Within HSE06@PBE, ordered ZnS$_{0.5}$Se$_{0.5}$ (Cm) (-0.5% [100] uniaxial strain) is found to have a calculated energy band gap of 2.74 eV.